Simulation summary

We ran DFT-PBEsol on CaSrO2 (P4/mmm) and found that its density ρ is 3.842 g/cc, its mean nearest-neighbour distance is 2.428 Å, its length of lattice vector a is 4.594 Å, its c is 3.270 Å and its average distance from the Sr site to its 4 nearest neighbors is 2.297 Å. When LaYSc2O6 (I-42m) is calculated with DFT (LDA) (remark: doubtful), the harmonic average of the effective mass of holes over crystal directions is 1.008 m₀. When Ca2SrTi3O9 (calcium strontium titanium oxide) (#38) (under uniaxial strain of -4.5% in the [100] direction) is calculated with rigid-ion Morse (force field) (remark: doubtful), the elastic strain energy is 17.40 meV per atom and the uniaxial stress (tension positive) is -11.19 GPa. When Hf3ZrO8 (Pmm2) (+2.4% biaxial strain in the (100) plane) is calculated with HSE06@PBE, the computed smallest direct gap is 6.322 eV. We ran RPBE on F12LiNaSb2 (#166) (+0.8% equibiaxial strain in (10-10)) and found that its electron effective mass is 1.16 m₀. We ran rSCAN on the In-Ga compound In2Ga (#189) and found that its ΔE_f is 0.07 eV per atom. When GeN8Si5 (#6) is calculated with DFT-PBE, the electron effective mass is 0.46 m₀. When gray arsenic (#166) (ε = +2.4% along [1-100], all other strain components zero) is calculated with PBE+D4, the min. optical phonon freq. at Γ (imag. as negative) is 150.0 cm⁻¹. We ran PBE+U on Na2SnMn3O8 (Cmc21) and found that its length of lattice vector a is 5.929 Å, its b-axis lattice constant is 11.13 Å and its c is 10.17 Å. When SrZrO3 (Pm-3m) (on the lattice of SrRuO3) is calculated with DFT-PBEsol, the computed energy band gap is 3.43 eV. When an ultrathin sheet of bismuth(III) telluride is calculated with DFT-PBE, the E_vac − E_VBM is 5.44 eV. We ran DFT-PBE on δ-molybdenum mononitride (#186) (-2% equibiaxial strain in (0001)) and found that its electronic density of states near the Fermi level (within about 0.4 eV) is 0.426 states/eV per atom.